PBEsol gives Cd2ZnTe3 (I-4m2) (-3% uniaxial strain along [001], other dimensions held) a frequency of the lowest Γ-point optical mode (negative values denote imaginary frequencies) of 26.81 cm^-1.
PET-OMat-S (machine-learned potential) gives ZrTa₃C₄ (Pmmm, orthorhombic) a frequency of the lowest Γ-point optical mode (negative values denote imaginary frequencies) of 80.74 cm^-1.
PET-OMat-S (machine-learned potential) gives L12 Cu3Ag (Pm-3m) (+2% biaxial strain in the (001) plane) a frequency of the lowest Γ-point optical mode (negative values denote imaginary frequencies) of 108.7 cm^-1.
PBE gives H2HfMoO6 (R-3) a frequency of the lowest Γ-point optical mode (negative values denote imaginary frequencies) of -1486 cm^-1.
revPBE predicts that Al₂NP (R3m, rhombohedral) (+1.5% (0001) biaxial strain) has a frequency of the lowest Γ-point optical mode (negative values denote imaginary frequencies) of 153.1 cm^-1.
PET-OMat-S (machine-learned potential) gives Ir₂Pt₂GeSi (P3m1, trigonal) a frequency of the lowest Γ-point optical mode (negative values denote imaginary frequencies) of 85.22 cm^-1.
MACE-MPA-0 (machine-learned potential) gives spinel CdAl₂O₄ (Fd3̄m, cubic) a frequency of the lowest Γ-point optical mode (negative values denote imaginary frequencies) of 135.4 cm^-1.
PET-OMAD-S (machine-learned potential) predicts that B2 RuAl (Pm3̄m, cubic) (+2% uniaxial strain parallel to [111]) has a frequency of the lowest Γ-point optical mode (negative values denote imaginary frequencies) of 288.9 cm^-1.
LDA gives TaSi (P6₃/mmc, hexagonal) (at 4.5 gigapascals) a frequency of the lowest Γ-point optical mode (negative values denote imaginary frequencies) of 64.12 cm^-1.
PET-MAD-S 1.6 (machine-learned potential) predicts that ordered PbSi₀.₅Ge₁.₅ (P3m1, trigonal) has a frequency of the lowest Γ-point optical mode (negative values denote imaginary frequencies) of 28.94 cm^-1.
PET-OMat-S (machine-learned potential) gives ordered Ta₀.₅Nb₀.₅W (F4̄3m, cubic) a frequency of the lowest Γ-point optical mode (negative values denote imaginary frequencies) of 151.0 cm^-1.
SevenNet-l3i5 (machine-learned potential) gives SnGeSiCO8 (Imm2) a frequency of the lowest Γ-point optical mode (negative values denote imaginary frequencies) of -31.15 cm^-1.
PBE gives a sheet of TiSnSSe3 (-2% uniaxial strain along a shortest lattice vector) a frequency of the lowest Γ-point optical mode (negative values denote imaginary frequencies) of 53.59 cm^-1.
PET-OMAD-S (machine-learned potential) predicts that HfPtPd2Ge2 (P2/m) has a frequency of the lowest Γ-point optical mode (negative values denote imaginary frequencies) of 38.38 cm^-1.
PET-OMAD-S (machine-learned potential) predicts that Pt₂InBi (Pmn2₁, orthorhombic) (remark: doubtful: it relaxed to a cell whose proportions differ from the given one's by over 8%) has a frequency of the lowest Γ-point optical mode (negative values denote imaginary frequencies) of 53.23 cm^-1.
PBEsol gives Sc₂AlN₃ (P3̄m1, trigonal) (+0.8% uniaxial strain parallel to [0001]) a frequency of the lowest Γ-point optical mode (negative values denote imaginary frequencies) of 181.5 cm^-1.